Calculated properties

formula; space group; system; theory; remark; result
Cs2AgYF6; Fm-3m, cubic; V_Y^{×}, 40-atom supercell, referenced to the pure elements; WC; doubtful: it includes the strain energy of another functional's geometry; formation energy 11.85 eV
ZrTi2N3; Immm; -; r²SCAN; -; formation energy -1.93 eV/atom